[r2SCAN with hybrid band edges] amorphous Sc0.6Si0.4O1.03N0.44 on GaN (remark: a learned potential made the glass; this method failed a lab check: barrier for electrons): electron barrier from GaN into Sc0.6Si0.4O1.03N0.44 = 2.226 eV
[r2SCAN with HSE06 band edges] diamond (111) contacted by ZrOs2 (remark: this method failed its lab check): electron Schottky barrier = 4.08 eV, hole Schottky barrier = 1.21 eV